Simulation summary

| Crystal | Space group | Method | Result |
|---|---|---|---|
| Na4ScIn3S8 | R-3m, #166 | r²SCAN shifted to the HSE06 gap | calculated absorption threshold measured from the band-gap energy 0.41 eV; photon energy hν at the 10 per micron onset of direct absorption 3.56 eV; direct absorption coefficient at 589 nm 0.00 per μm; theoretical maximum power conversion efficiency of a 0.5 μm thick solar cell from direct absorption 4.9 % |
| MgPtCuGa | F-43m | r2SCAN | imaginary part of the interband dielectric function at 0.5 eV 39; imaginary part of the interband dielectric function at 0.75 eV 36; imaginary part of the interband dielectric function at 1 eV 11; imaginary part of the interband dielectric function at 1.25 eV 5.5; imaginary part of the interband dielectric function at 1.5 eV 3.5; imaginary part of the interband dielectric function at 2 eV 3.0 |
| CaAu2In4 | Cmmm, #65 | r2SCAN | heat of formation -0.38 eV/atom |
| Y2Rh3IrP4 | P-4m2, #115 | r2SCAN | mean Bader charge on yttrium atoms 1.78 e; mean Bader charge on rhodium atoms -0.48 e; mean Bader charge on iridium atoms -0.63 e; mean Bader charge on phosphorus atoms -0.37 e |
| Ca4Pd2Ag3 | P-3m1, #164 | r2SCAN | plasma frequency 4.20 eV; RMS Fermi velocity 6.18 ×10⁵ m/s; ρλ 18.3 ×10⁻¹⁶ Ω m²; minimum plasma frequency 4.12 eV; Drude plasma energy (maximum over directions) 4.23 eV; product of bulk resistivity and mean free path (ρ0λ) along the optimal axis 17.7 ×10⁻¹⁶ Ω m² |
| C10H4F2 | P21/c, #14 | r²SCAN+rVV10 | CBM effective mass 2.00 mₑ |
| C8H4N2 | Pmn21, #31 | r²SCAN+rVV10 | EFG Vzz (N) -8.14 ×10²¹ V/m²; N-site field-gradient asymmetry parameter 0.13; absolute value of eQV_zz/h at the nitrogen nucleus 4.02 MHz; highest nuclear quadrupole resonance frequency of nitrogen 3.15 MHz |
| tetragonal RbCrF3 perovskite | I4/mcm, #140 | r²SCAN+U | mean Bader charge on rubidium atoms 0.90 e; mean Bader charge on chromium atoms 1.59 e; mean Bader charge on fluorine atoms -0.83 e |